DFT results

With PBE, we obtain for ordered YSc0.5AlIn1.5N4 (Cmm2) a volume of 12.3 Å³/atom.